r2SCAN+D4 gives HTeO3 [Pna21] a formation energy of -1.07 eV per atom.